Calculated properties

## AlZn₃Zr₄ (#123), neutral interstitial B, 32-atom cell
PBEsol results
DOS within ~0.4 eV of EF: 0.671 states/eV per atom

## Mo₂Se₈TiW (#25)
optB86b-vdW results
DOS within ~0.4 eV of EF: 0.381 states/eV per atom

## Al₇Ni₅Rh₂ (#10)
LDA results
DOS within ~0.4 eV of EF: 0.433 states/eV per atom

## Mo₃S₃Te₅V (#1)
mBEEF results
DOS within ~0.4 eV of EF: 0.307 states/eV per atom

## BCo₆Si₂ (#189), neutral B self-interstitial, 27-atom cell
r2SCAN results
DOS within ~0.4 eV of EF: 0.696 states/eV per atom
electron spin polarization in an energy window around EF: -61.36 %
M_tot per cell: 18.14 μ_B
largest on-site spin moment: 1.260 μ_B

## Al₄NiPt₂Ru (#139)
SOGGA results
DOS within ~0.4 eV of EF: 0.347 states/eV per atom

## CaPdNi3B (P6/mmm), neutral Pd vacancy, 36-atom cell
SCAN+rVV10 results
DOS within ~0.4 eV of EF: 0.548 states/eV per atom

## ordered Hf₀.₇₅Ti₀.₂₅Bi (#59)
r2SCAN+D3(BJ) results
DOS within ~0.4 eV of EF: 0.724 states/eV per atom

## B₂CV₅ (#140)
rMS-RPBEl results
DOS within ~0.4 eV of EF: 0.464 states/eV per atom

## YZrSb (I4/mmm), Ga substituting for Sb, 1 in 10
r2SCAN results
DOS within ~0.4 eV of EF: 0.939 states/eV per atom

## Ga₄IrLa₂Rh₃ (#21), Y incorporated on the La sublattice, 1 in 6
r2SCAN results
DOS within ~0.4 eV of EF: 0.474 states/eV per atom

## AuGa₂PdSr (#67), Pt incorporated on the Pd sublattice, 1 in 6
HSE06 results
DOS within ~0.4 eV of EF: 0.394 states/eV per atom